DFT results

Q: What does HSE12s+SOC give for SrCaCu2Si2 in P4mm, no. 99?
A: The volume is 20.9 Å³ per atom.

Task: estimate the PBEsol result for Ir7In in Fm-3m, no. 225 (remark: without LO-TO splitting).
Answer: highest zone-center phonon 233 cm⁻¹